- aqueous [Ce(H2PO4)2(H2O)7]²⁺, tricapped trigonal prismatic, singlet, ligand bound by 2 phosphoryl O, protonated at phosphoryl O ×4; ligand, in any protonation state: phosphate: B3LYP-D4/C-PCM with no outer waters bond length r(O-H) at the H bearing the most positive charge 0.973 Å, ZPE 653.3 kJ mol⁻¹, Ce coordination number 9
- [Co(C2H3O2)3(H2O)3]− in water, octahedral, quartet, ligand bound by 3 carboxyl O; ligand, in any protonation state: acetate: B3LYP-D4/C-PCM with no outer waters bond length r(O-H) at the H bearing the most positive charge 0.969 Å, ZPE 592.2 kJ mol⁻¹, Co coordination number 6
- [Hg(C5H7O2)(H2O)3]⁺ in aqueous solution, roughly seesaw, singlet, ligand bound by 1 C; ligand, in any protonation state: acetylacetonate: B3LYP-D4/C-PCM with no outer waters bond length r(O-H) at the H bearing the most positive charge 0.974 Å, ZPE 478.4 kJ mol⁻¹, Hg coordination number 4
- [WO2(C4H4O5)(OH)]− in water, distorted octahedral, singlet, ligand bound by 1 alcohol O and 2 carboxyl O, protonated at carboxyl O; ligand, in any protonation state: L-malate: B3LYP-D4/C-PCM with no outer waters bond length r(O-H) at the H bearing the most positive charge 0.978 Å, ZPE 282.5 kJ mol⁻¹, W coordination number 6